Calculated properties

- Ag2In2SeSTe2 (space group P1): MACE-MPA-0+D3(BJ) (machine-learned potential) bulk modulus 45 GPa
- Ag4 As2 Ba1 P2 Sr3 (space group #8): PBEsol bulk modulus 58 GPa
- Cd1 Mg1 S4 Zn2 (space group #8): HSEsol bulk modulus 72 GPa
- TaRuAl (space group Cmcm): MACE-MPA-0 (machine-learned potential) bulk modulus 211 GPa
- SrKTlO2 (space group C2/m): r²SCAN+D3(BJ) bulk modulus 40 GPa
- B3 Ca4 N6 Na1 (space group #229): PBEsol bulk modulus 89 GPa
- Sc5Ga3N8 (space group Pmmm): PET-OMAD-S (machine-learned potential) bulk modulus 203 GPa
- La1 Se8 Y3 (space group #8): PBEsol bulk modulus 62 GPa
- Mo3 Sn1 (space group #123): N12 bulk modulus 220 GPa
- MoZn2Al (space group P4/mmm): PBEsol bulk modulus 152 GPa
- YHfPdCu (space group F-43m): PBEsol bulk modulus 116 GPa
- Cu2 Hf3 Pt1 (space group #123): PBEsol bulk modulus 158 GPa
- Ag2 Pd5 Pt1 (space group #10): PBEsol bulk modulus 190 GPa
- Cl4 Cu1 Li3 (space group #121): PET-OMat-S (machine-learned potential) bulk modulus 29 GPa
- CaNiAuSi2 (space group I-4m2): PBEsol bulk modulus 113 GPa
- Al4HfTiO10 (space group Amm2): PBEsol bulk modulus 186 GPa
- Te1 Y2 Zn2 (space group #187): PBEsol bulk modulus 70 GPa
- Al4 As1 In1 N4 (space group #160): PET-OMat-S (machine-learned potential) bulk modulus 128 GPa
- Cu2 Pt3 (space group #166): PET-OMat-S (machine-learned potential) bulk modulus 201 GPa
- As2 C2 Hf1 W3 (space group #156): MACE-MPA-0 (machine-learned potential) bulk modulus 227 GPa
- Ga1 Na1 S2 (space group #164): PET-OMat-S (machine-learned potential) bulk modulus 53 GPa
- Rh1 Ti1 Zn6 (space group #225): PET-OMat-S (machine-learned potential) bulk modulus 123 GPa
- HfScCu (space group P4/nmm): MACE-MPA-0 (machine-learned potential) bulk modulus 74 GPa
- Hg2 Sb4 Si1 Sn1 (space group #82): SevenNet-0 (machine-learned potential) bulk modulus 39 GPa